When TiIn6 [Fm-3m] is calculated with WC, the average volume per atom is 23.5 Å³/atom.